DFT results

Within r2SCAN+D3(BJ), C14H4S12 (P-1) (+2% uniaxial strain along [010]) is found to have an electron effective mass m* of 2.58 m₀.
MgGeO3 (P4mm) was studied in GGA-PBEsol, where its electron effective mass m* equals 0.24 m₀.